First-principles data

| Formula | Symmetry | System | Method | Surface energy [J/m2] |
|---|---|---|---|---|
| rhombohedral AlBN2(11-20) surface | R3m | 5.7 Å film | PET-OMAD-S (machine-learned potential) | 0.92 |